Calculated properties

With r2SCAN meta-GGA, we obtain for orthorhombic ScY3CSb2 (space group Immm, #71) an average Bader volume of Y of 17.0 Å³, an average Bader volume of Sc of 11.9 Å³, an average Bader volume of C of 17.8 Å³ and an average Bader volume of Sb of 44.1 Å³.
With r2SCAN meta-GGA, we obtain for RhAl6Si2 (space group P-62m) an average Bader volume of Rh of 33.6 Å³, an average Bader volume of Al of 8.6 Å³ and an average Bader volume of Si of 28.5 Å³.
Calculations on C15H16N2O3 (space group P-1) with r2SCAN+rVV10 yield an average Bader volume of C of 10.1 Å³, an average Bader volume of H of 5.4 Å³, an average Bader volume of O of 15.6 Å³ and an average Bader volume of N of 15.8 Å³.
With r2SCAN+rVV10, we obtain for tetragonal SnInCsBr4 (space group I4mm, #107) an average Bader volume of Cs of 41.1 Å³, an average Bader volume of In of 37.5 Å³, an average Bader volume of Sn of 22.3 Å³ and an average Bader volume of Br of 42.1 Å³.
Calculations on 2H-VS2 (space group P63/mmc) with r2SCAN+rVV10 yield an average Bader volume of V of 8.8 Å³ and an average Bader volume of S of 22.2 Å³.
With r2SCAN meta-GGA, we obtain for tetragonal YbSi3 (space group I4/mmm, #139) an average Bader volume of Yb of 14.8 Å³ and an average Bader volume of Si of 17.8 Å³.
Calculations on monoclinic Sn2CuLa2 (space group C2/m, #12) with r2SCAN meta-GGA yield an average Bader volume of La of 25.8 Å³, an average Bader volume of Cu of 19.3 Å³ and an average Bader volume of Sn of 32.6 Å³.
With r2SCAN+U, we obtain for monoclinic NpCsI4 (space group C2/c, #15) an average Bader volume of Cs of 41.8 Å³, an average Bader volume of Np of 24.3 Å³ and an average Bader volume of I of 56.3 Å³.
Calculations on Y3AlSe6 (space group Cmc21) with r2SCAN+rVV10 yield an average Bader volume of Y of 15.4 Å³, an average Bader volume of Al of 6.3 Å³ and an average Bader volume of Se of 34.2 Å³.
Calculations on monoclinic AgLuRaS3 (space group C2/m, #12) with r2SCAN meta-GGA yield an average Bader volume of Ag of 21.4 Å³, an average Bader volume of Ra of 29.3 Å³, an average Bader volume of Lu of 14.2 Å³ and an average Bader volume of S of 28.4 Å³.
With r2SCAN meta-GGA, we obtain for tetragonal BiGa3Au4Ba2 (space group P-4m2, #115) an average Bader volume of Ba of 26.1 Å³, an average Bader volume of Au of 27.7 Å³, an average Bader volume of Ga of 18.0 Å³ and an average Bader volume of Bi of 28.3 Å³.
Calculations on orthorhombic CoMn3 (space group Cmcm, #63) with r2SCAN meta-GGA yield an average Bader volume of Mn of 12.5 Å³ and an average Bader volume of Co of 13.9 Å³.